a-In–Ga–Zn–O with cation ratio In:Ga:Zn = 1:2:1, O atom (of a hydroxyl; neighbours Ga at 1.87 Å (which has 4 O), Ga at 1.89 Å (5 O); H at 1.016 Å; 1.02 Å from the defect) at interstitial H (charge +1; as a hydroxyl; nearest metals Ga at 2.3 Å, Ga at 2.6 Å, In at 2.7 Å, Ga at 2.8 Å and In at 3.0 Å), broadened by 1 eV, energy scale aligned to the experimental peak of ZnO; r²SCAN with a full core hole (remark: such values missed their lab check; a learned potential made the glass); onset of the O K-edge absorption (where the cross-section reaches 0.25 Mb): 534.35 eV; centroid of the O K-edge absorption (over 528 to 548 eV): 539.99 eV; peak energy of the O K-edge absorption (1st of 2 peaks): 538.1 eV; peak energy of the O K-edge absorption (2nd of 2 peaks): 547.2 eV
a-In–Ga–Zn–O with cation ratio In:Ga:Zn = 1:4:1, O atom (neighbours Ga at 1.86 Å (which has 5 O), Ga at 2.05 Å (5 O), In at 2.13 Å (5 O); 1.92 Å from the defect) at an O vacancy (charge +2; the missing O was bonded to 3 Ga; nearest metals Ga at 1.8 Å, Ga at 2.1 Å, Ga at 2.3 Å, In at 2.8 Å and Ga at 3.3 Å), broadened by 1 eV, energy scale aligned to the experimental peak of ZnO; r²SCAN with half a core hole (remark: such values missed their lab check; a learned potential made the glass; includes a lasting rearrangement of the glass); onset of the O K-edge absorption (where the cross-section reaches 0.25 Mb): 531.63 eV; centroid of the O K-edge absorption (over 528 to 548 eV): 538.80 eV; peak energy of the O K-edge absorption (1st of 3 peaks): 535.1 eV; peak energy of the O K-edge absorption (2nd of 3 peaks): 539.0 eV; peak energy of the O K-edge absorption (3rd of 3 peaks): 547.0 eV
amorphous oxide of In and Zn in the atomic ratio 1:2, O atom (neighbours Zn at 1.92 Å (which has 4 O), In at 2.08 Å (5 O), Zn at 2.14 Å (4 O), In at 2.20 Å (6 O)), quenched sample no. 2, free of defects, convolved with a 1 eV broadening function, energies calibrated on the observed peak of ZnO; r²SCAN with half a core hole (remark: such values missed their lab check; a learned potential made the glass); onset of the O K-edge absorption (where the cross-section reaches 0.25 Mb): 531.42 eV; centroid of the O K-edge absorption (over 528 to 548 eV): 538.79 eV; peak energy of the O K-edge absorption (1st of 4 peaks): 533.6 eV; peak energy of the O K-edge absorption (2nd of 4 peaks): 536.1 eV; peak energy of the O K-edge absorption (3rd of 4 peaks): 538.5 eV; peak energy of the O K-edge absorption (4th of 4 peaks): 543.0 eV
amorphous Ga-Zn oxide (Ga:Zn = 1:1), O atom (neighbours Ga at 1.80 Å (which has 4 O), Zn at 1.91 Å (4 O), Zn at 1.95 Å (5 O)), defect-free, quenched sample 6, 1 eV broadening, energy scale calibrated to ZnO's measured peak; LAK with a full core hole on r²SCAN geometries (remark: such values missed their lab check; a learned potential made the glass); onset of the O K-edge absorption (where the cross-section reaches 0.25 Mb): 532.01 eV; centroid of the O K-edge absorption (over 528 to 548 eV): 538.65 eV; peak energy of the O K-edge absorption (1st of 3 peaks): 535.0 eV; peak energy of the O K-edge absorption (2nd of 3 peaks): 541.0 eV; peak energy of the O K-edge absorption (3rd of 3 peaks): 545.9 eV
amorphous In-Ga oxide (In:Ga = 1:2), O atom (neighbours Ga at 1.86 Å (which has 4 O), Ga at 1.91 Å (4 O), In at 2.16 Å (5 O)), defect-free, quenched sample 1, 1 eV broadening, energy scale calibrated to ZnO's measured peak; LAK with a full core hole on r²SCAN geometries (remark: such values missed their lab check; a learned potential made the glass); onset of the O K-edge absorption (where the cross-section reaches 0.25 Mb): 532.43 eV; centroid of the O K-edge absorption (over 528 to 548 eV): 538.33 eV; peak energy of the O K-edge absorption (1st of 3 peaks): 534.0 eV; peak energy of the O K-edge absorption (2nd of 3 peaks): 536.6 eV; peak energy of the O K-edge absorption (3rd of 3 peaks): 539.0 eV
amorphous In-Ga-Zn oxide (In:Ga:Zn = 3:1:1), O atom (neighbours Ga at 1.82 Å (which has 5 O), Zn at 1.95 Å (5 O), In at 2.21 Å (6 O)), defect-free, quenched sample 7, 1 eV broadening, energy scale calibrated to ZnO's measured peak; r²SCAN with a full core hole (remark: such values missed their lab check; a learned potential made the glass); onset of the O K-edge absorption (where the cross-section reaches 0.25 Mb): 532.01 eV; centroid of the O K-edge absorption (over 528 to 548 eV): 538.76 eV; peak energy of the O K-edge absorption (1st of 3 peaks): 534.6 eV; peak energy of the O K-edge absorption (2nd of 3 peaks): 538.0 eV; peak energy of the O K-edge absorption (3rd of 3 peaks): 542.4 eV
a-In–Ga–Zn–O with cation ratio In:Ga:Zn = 2:3:1, O atom (neighbours Ga at 1.86 Å (which has 4 O), In at 2.12 Å (6 O), In at 2.30 Å (6 O), Zn at 2.39 Å (5 O)), quenched sample no. 4, free of defects, convolved with a 1 eV broadening function, energies calibrated on the observed peak of ZnO; r²SCAN with a full core hole (remark: such values missed their lab check; a learned potential made the glass); onset of the O K-edge absorption (where the cross-section reaches 0.25 Mb): 531.98 eV; centroid of the O K-edge absorption (over 528 to 548 eV): 538.31 eV; peak energy of the O K-edge absorption (1st of 4 peaks): 533.4 eV; peak energy of the O K-edge absorption (2nd of 4 peaks): 535.5 eV; peak energy of the O K-edge absorption (3rd of 4 peaks): 538.0 eV; peak energy of the O K-edge absorption (4th of 4 peaks): 543.8 eV
a-In–Ga–Zn–O with cation ratio In:Ga:Zn = 2:1:3, O atom (neighbours Ga at 1.88 Å (which has 4 O), Ga at 1.90 Å (5 O), Zn at 1.96 Å (4 O)), quenched sample no. 3, free of defects, convolved with a 1 eV broadening function, energies calibrated on the observed peak of ZnO; LAK with a full core hole on r²SCAN geometries (remark: such values missed their lab check; a learned potential made the glass); onset of the O K-edge absorption (where the cross-section reaches 0.25 Mb): 532.15 eV; centroid of the O K-edge absorption (over 528 to 548 eV): 538.79 eV; peak energy of the O K-edge absorption (1st of 2 peaks): 534.5 eV; peak energy of the O K-edge absorption (2nd of 2 peaks): 538.3 eV